compound & symmetry & system & method & remark & result \\
\hline
an O vacancy with added F near the interface of amorphous Al2O3 on amorphous InGaZnO4 & - & 5.1 Å into the amorphous Al2O3 from interface 1 & DFT-HSE06 & one site in one model; a nearby site is lower; a lower state of another sort isn't counted; a lower structure may be missing; not checked against measurements & energy of reaction for passivation, atoms referenced to F2 molecules, Fermi energy at midgap of a-InGaZnO4 (negative = exothermic) -4.05 eV; passivation energy relative to HF less 1/2 H2, EF at midgap of amorphous InGaZnO4 (negative if exothermic) -1.15 eV \\
amorphous HfO2 on amorphous SiO2 & - & Si atom (bonded to 1 H at 1.46 Å and 3 O at 1.60 to 1.64 Å; bonded to the added H; 1.0 Å into the amorphous SiO2 from the interface) at interstitial H (charge -1; 2.3 Å into the amorphous SiO2 from the interface) in a stack & PBEsol ΔSCF on HSE06 geometries & atoms' shifts narrowly missed their lab check; one small model of the interface; the frozen core made Si's shifts 12% too large in test molecules & Si 2p CLS vs. mean BE inside defect-free a-SiO2 -1.71 eV; initial-state (IS) core-level shift ΔEIS of Si 2p, with the mean binding energy inside the defect-free amorphous SiO2 taken as zero -1.25 eV; final-state term in ΔEB(Si 2p), taking the interior mean of the defect-free amorphous SiO2 as zero -0.46 eV \\
Ba,Mo-codoped polar orthorhombic HfO2 (Pca2₁) with 6.25% Ba and 6.25% Mo on the cation sites & - & fully relaxed, single Hf28Ba2Mo2O64 SQS & r2SCAN+rVV10 & - & ECN(Ba) 7.0; average bond length of Ba 2.503 angstrom; ECN(Hf) 6.5; average bond length of Hf 2.129 angstrom; ECN(Mo) 5.5; average bond length of Mo 1.936 angstrom \\
BaTiO3(001) thin-film capacitor (polar tetragonal P4mm phase) with Ir-terminated IrAl(001) electrodes at zero bias (short circuit) & - & 17-cation-layer film, TiO2 termination, CsCl-structured IrAl strained to the film lattice, abrupt monodomain model & RPBE on r2SCAN+rVV10 geometries & the same calculation in r2SCAN+rVV10 missed its lab check; the electrode is strained by up to 6.2%; carriers spilled into the film in r2SCAN+rVV10, so barriers and fields reflect a pinned band edge, not the interface; includes any change in the interface's bonding & switching-induced shift of the electron injection barrier (P away from minus toward the electrode) 0.46 eV \\
a-In-Zn-O (cation ratio In:Zn = 5:1) & - & O atom (bonded to 3 In and 1 Zn at 2.05 to 2.28 Å), defect-free quenched configuration #1 & LAK on r2SCAN geometries & such values missed their lab check; a learned potential made the glass & ¹⁷O quadrupolar coupling constant C_Q -2.74 MHz \\
fluorinated bixbyite In2O3(111), with 10.1 F per nm² & - & etch step *InF4 + *O + HF(g) + HF(g) → *InF4-F + *O-H + HF(g) (HF splitting its H-F bond over InF4 and O, with a second HF as the proton's relay), 1.78 nm² cell & r2SCAN+rVV10 & other bonds change too; the saddle covers only a later part of the step; the saddle may be that of another motion; the surface has many forms, and lower ones may exist & difference in zero-point energy between the transition state and the adsorbed state (TS minus adsorbed) 0.09 eV \\
ordered Hf0.5Zr0.5O2 & Pc & migration of the Mn interstitial, an ordered alloy, path: the lowest for long-range travel along one line, charge 0 & DFT-HSE06 & a change of spin could lower the barrier; a rival form or path lies close; the supercell may bias an open shell's anisotropy; not checked against measurements & minimum eigenvalue of ΔPij = Pij(saddle) − ⟨Pij(ground state)⟩, averaged over orientations, P being the elastic dipole tensor (positive for expansion) -0.9 eV; intermediate principal value of the saddle-point elastic dipole tensor relative to the orientation-averaged ground state (positive = expansive) 7.4 eV; largest principal value of the saddle-point elastic dipole tensor relative to the orientationally averaged ground-state dipole tensor (positive for lattice expansion) 15.8 eV \\
one Pt atom on unsupported 1H-MoS2 monolayer at 6% biaxial tensile strain with a closest pair of S vacancies split between the two faces & - & - & HSE06+rVV10 on r2SCAN+rVV10 geometries & the same calculation in r2SCAN+rVV10 missed its lab check & maximum binding energy over all sites, relative to the free atom (positive = bound) 7.41 eV; transition-state energy for penetration relative to the free atom -7.44 eV \\
(2×2) phase of fcc-site O on Ir(111) at 1/4 ML coverage & - & surface Ir atom (bonded to 9 Ir, and to Cl of the adsorbate; 1.2 Å below the adsorbate-free surface's top heavy atom) beside reacted SiMe3Cl (split into C3H9Si (on O) and Cl (on Ir)), θ = 0.98 nm⁻² & r2SCAN ΔSCF on r2SCAN+rVV10 geometries & its lab check passed, but had no case like this; other products may be lower & Ir 4f7/2 binding energy (referenced to the Fermi level, calibrated to one measured line) 60.56 eV; Ir 4f7/2 BE shift from the substrate signal -0.25 eV; Ir 4f7/2 CLS in the initial-state approximation, relative to the substrate peak -0.29 eV; final-state relaxation term in BE(Ir 4f7/2) − BE(substrate Ir 4f7/2) 0.04 eV \\
non-crystalline In–Ga–Zn oxide with [In]:[Ga]:[Zn] = 3:1:2 & - & O atom (bonded to 2 In and 1 Zn; to 3 In and 1 Zn without the defect; 2.73 Å from the defect) at an O vacancy holding one H (charge -1; as H on metal; the missing O was bonded to 3 In; nearest metals In at 1.5 Å, In at 2.2 Å, Ga at 2.5 Å, In at 2.7 Å and In at 3.5 Å) & LAK on r2SCAN geometries & such values missed their lab check; a learned potential made the glass; it may ionize in a larger cell; metals trap two of the electrons, and in HSE06 such forms are almost never as stable as charge +1; includes a lasting rearrangement of the glass & ¹⁷O quadrupolar coupling constant C_Q 1.37 MHz \\
hydroxylated wurtzite ZnO(0001), with 5.6 bridging OH per nm² & - & reaction O-H* + ZrCl4 → O-ZrCl3* + HCl (first ligand exchange), 1.08 nm² cell & HSE06-D3(BJ)//r2SCAN+rVV10 & not checked against measurements; the polar slab has an unscreened field & overall reaction energy, from separated reactants to separated products -2.39 eV; reaction energy from separated reactants to separated products, best site found -2.69 eV \\
isolated neutral Ca–Au atom pair & - & lowest state found, head-on (180° c.m. scattering), c.m. energies & scalar-relativistic ωB97M-V & not checked against measurements & closest-approach distance at 1 eV 1.982 angstrom; closest-approach distance at 3 eV 1.858 angstrom; closest-approach distance at 10 eV 1.633 angstrom; closest-approach distance at 30 eV 1.382 angstrom; closest-approach distance at 100 eV 1.102 angstrom; closest-approach distance at 300 eV 0.863 angstrom \\
non-crystalline In–Ga–Zn oxide with [In]:[Ga]:[Zn] = 2:1:1 & - & Zn atom (bonded to 4 O at 1.90 to 2.16 Å), defect-free quenched configuration #5 & r2SCAN with semicore states & such values missed their lab check; a learned potential made the glass & QCC C_Q for Zn-67 -26.7 MHz \\
the gas-phase dissociative electron attachment e⁻ + PCl2 → PCl⁻ + Cl & - & - & r2SCAN-D4//ωB97X-D3(BJ) & not checked against measurements & reaction threshold energy from thermochemistry at 0 K 2.32 eV \\
non-crystalline In–Ga–Zn oxide with [In]:[Ga]:[Zn] = 3:1:1 & - & 10 O atoms (those within 4 Å of the defect) at interstitial H (charge -1; as H on metal; nearest metals Zn at 1.6 Å, Zn at 1.7 Å, In at 2.6 Å, In at 2.7 Å and In at 3.5 Å) & DFT-r2SCAN & not checked against measurements; a learned potential made the glass; usually not the lowest form at this charge; includes a lasting rearrangement of the glass; without the cell's charged background, about 0.2 eV higher per unit of positive charge & mean initial-state O 1s core-level shift (CLS) in binding energy vs. the same atoms without the defect -0.03 eV \\
Ca and V co-doped wurtzite AlN (33.3% and 16.7% of cation sites, respectively) & - & fully relaxed, single Al24Ca16V8N48 SQS & HSE06 on r2SCAN+rVV10 geometries & this method missed its lab check & theoretical band gap (counting any defect levels) 1.62 eV \\